First-principles data

When gaseous [Ge(OEt)2]2 is calculated with PBE0-D3(BJ), the magnitude of the dipole moment is 0.18 D, the E_HOMO is -6.61 eV, the calculated E_gap (HOMO-LUMO) is 5.66 eV, the zero-point correction is 742.0 kJ/mol, the S°(298 K) is 629 J/(mol K) and the strongest infrared absorption peak, harmonic wavenumber is 1088 cm⁻¹.

When gaseous Ti(C5Me5)F3 is calculated with PBE0-D3(BJ), the magnitude of the dipole moment is 4.54 D, the E_HOMO is -6.97 eV, the calculated E_gap (HOMO-LUMO) is 5.48 eV, the zero-point correction is 603.6 kJ/mol, the S°(298 K) is 558 J/(mol K) and the strongest infrared absorption peak, harmonic wavenumber is 710 cm⁻¹.

When gaseous AlMe2(OtBu) is calculated with PBE0-D3(BJ), the magnitude of the dipole moment is 0.81 D, the E_HOMO is -7.36 eV, the calculated E_gap (HOMO-LUMO) is 6.94 eV, the zero-point correction is 517.0 kJ/mol, the S°(298 K) is 461 J/(mol K) and the strongest infrared absorption peak, harmonic wavenumber is 1086 cm⁻¹.

We ran scalar-relativistic r²SCAN on the isolated neutral V–La diatomic system (μ < 0 if La is δ−, lowest-energy electronic solution found) and found that its dipole moment at R = 0.7 Å is 0.90 D, its dipole moment at R = 0.8 Å is 1.44 D, its dipole moment at R = 0.9 Å is 2.89 D, its dipole moment at R = 1 Å is 3.15 D, its dipole moment at R = 1.1 Å is 2.67 D and its dipole moment at R = 1.2 Å is 1.36 D.

When gaseous Ga(OH2) (name: aquagallium) is calculated with ωB97M-V without VV10//ωB97X-D3(BJ), the net dipole moment is 3.32 D.

When gaseous In(SiH3)2 (name: bis(silyl)indium) is calculated with ωB97M-V without VV10//ωB97X-D3(BJ), the net dipole moment is 0.48 D.

When gaseous Ni(PF3)2 (name: bis(trifluorophosphine)nickel) is calculated with ωB97M-V without VV10//ωB97X-D3(BJ), the net dipole moment is 1.98 D.

When gaseous MoO(SiH2ClO)Cl3 is calculated with ωB97X-D3(BJ), the net dipole moment is 2.94 D.

When gaseous SiMe3Et (name: ethyltrimethylsilane) is calculated with ωB97M-V without VV10//ωB97X-D3(BJ), the net dipole moment is 0.07 D.

When gaseous GeF2(OH) (name: difluoro(hydroxo)germanium) is calculated with ωB97M-V without VV10//ωB97X-D3(BJ), the net dipole moment is 2.88 D.

We ran scalar-relativistic r²SCAN on the isolated neutral Na–Al diatomic system (μ < 0 if Al is δ−, lowest-energy electronic solution found) and found that its dipole moment at R = 2.4 Å is -4.11 D and its dipole moment at R = 2.6 Å is -4.49 D.

When gaseous MoH(O)(SiH3O)Cl2 is calculated with ωB97X-D3(BJ), the net dipole moment is 2.31 D.

When gaseous RhH(acac)Cl(CO) (acac: acetylacetonate) is calculated with ωB97X-D3(BJ), the net dipole moment is 5.93 D.

When gaseous RuCpCl(CO)2 is calculated with PBE0-D3(BJ), the magnitude of the dipole moment is 5.83 D, the E_HOMO is -6.59 eV, the calculated E_gap (HOMO-LUMO) is 4.96 eV, the zero-point correction is 272.4 kJ/mol, the S°(298 K) is 432 J/(mol K) and the strongest infrared absorption peak, harmonic wavenumber is 2108 cm⁻¹.

We ran PBE0-D3(BJ) on gaseous Mg(OEt)2 and found that its magnitude of the dipole moment is 0.02 D, its E_HOMO is -7.03 eV, its calculated E_gap (HOMO-LUMO) is 5.98 eV, its zero-point correction is 366.2 kJ/mol, its S°(298 K) is 426 J/(mol K) and its strongest infrared absorption peak, harmonic wavenumber is 1283 cm⁻¹.

When gaseous InH2(iBu) is calculated with PBE0-D3(BJ), the magnitude of the dipole moment is 1.10 D, the E_HOMO is -7.09 eV, the calculated E_gap (HOMO-LUMO) is 5.59 eV, the zero-point correction is 347.3 kJ/mol, the S°(298 K) is 375 J/(mol K) and the strongest infrared absorption peak, harmonic wavenumber is 1774 cm⁻¹.